Calculated properties

formula & symmetry & system & functional & result \\
\hline
SnC (tin monocarbide) & P6_3mc & - & PW91 & calculated min. direct gap 0.923 eV \\
Ga2InPAs2 & P3m1 & - & PBE+D3 & E_form -0.32 eV/atom \\
Al3PAs2 & Imm2 & uniaxial [010] strain of -1.5% & HSE06@PBE & calculated min. direct gap 2.294 eV \\
Nb3CN2 & C2/m & - & rSCAN & DOS near EF (about ±0.4 eV) 0.443 states/eV per atom \\